Calculated properties

Q: What does ωB97M-V//r²SCAN+rVV10 with a CCSD(T) cluster correction give for the etch step (*O)2(*S)SiF + HF(g) + H2O(g) → (*O)(*S)SiF2 + *OH + H2O(g) (HF breaking the Si-O back bond, with H2O as the proton's relay; S in place of one of the site's O neighbours) on α-cristobalite SiO2(101) with 4.9 single silanols per nm² (1.63 nm² cell) (remark: not checked against measurements; a better way to the gas may need less)?
A: The ΔE_des of the gaseous product is 0.37 eV.

Task: estimate the r²SCAN+rVV10 result for the etch step (*Si)2(*SiCl)SiCl → the surface without it + SiCl2(g) (SiCl2 leaving, with its neighbour's Cl; biaxially strained by -2%) on (2×1)-reconstructed Si(100) surface with each dimer atom capped by a single Cl (cell area 1.14 nm²) (remark: this method missed its lab check on desorption; for the first to leave a perfect terrace; the product is barely a minimum).
Answer: desorption energy E_des of the volatile product 0.49 eV